Li2ZrN2 in P-3m1 | r2SCAN meta-GGA | B0 143 GPa
sulvanite-type Cu3TaTe4 | r2SCAN meta-GGA | B0 34 GPa
LiBa2InTe3 in P63mc | r2SCAN+rVV10 | B0 29 GPa
LiTi3Pd2O in Fd-3m | r2SCAN meta-GGA | B0 152 GPa